- a-InGaZnO4 (cooling rate 270 K/ps), O atom (bonded to 1 In and 2 Ga; 3.30 Å from the defect) at an O vacancy holding two H (charge 0; as two H on metals; the missing O was bonded to 2 In and 2 Ga; nearest metals Ga at 1.8 Å, In at 2.1 Å, Ga at 2.4 Å, In at 2.5 Å and In at 3.6 Å): LAK on r²SCAN geometries (remark: such values missed their lab check; a learned potential made the glass) ¹⁷O quadrupole coupling constant (C_Q) 5.55 MHz